At the WC level, Ca6Te2Se3 [C2/m] (remark: doubtful: the gap is so narrow that the bands may be inverted) shows an average electron effective mass of 0.61 mₑ.